1. bixbyite In2O3, Sn–Zn complex (Sn_In–Zn_In), +1 charge state, spin-1/2, at In sites with 6 and 6 O neighbors at average distances of 2.19 and 2.19 Å respectively, near-C1 symmetry: r²SCAN on HSE06 geometries (remark: a lower, rearranged state exists) net spin on all the In atoms -0.03 electrons, net spin on all the O atoms 1.02 electrons, net spin on all the Sn atoms 0.00 electrons, net spin on all the Zn atoms 0.01 electrons
2. wurtzite ZnO [P63mc], In on Zn's site next to N on O's site, charge +1, spin 1/2, about C1 symmetry: PBEsol on HSE06 geometries net spin on all the In atoms 0.00 electrons, net spin on all the N atoms 0.42 electrons, net spin on all the O atoms 0.40 electrons, net spin on all the Zn atoms 0.18 electrons
3. zincblende InP, O–S complex (O_P–S_P), spin-1/2 center with charge +1, near-Cs symmetry: HSE06 (remark: this charge is never the stable one) net spin on all the In atoms 0.48 electrons, net spin on all the O atoms 0.10 electrons, net spin on all the P atoms 0.39 electrons, net spin on all the S atoms 0.03 electrons